We ran r2SCAN+rVV10 on CsBiMnSe3 (Cmcm) and found that its density of states effective mass for electrons is 2.5 m_0, its effective density of states in the conduction band at room temperature is 9.8e+19 cm^-3, its CB1–CB2 separation within the CBM spin channel is 0.00 eV, its effective hole mass is 0.77 m_0, its density-of-states mass md* for holes is 1.1 m_0 and its Nv at room temperature is 3e+19 cm^-3.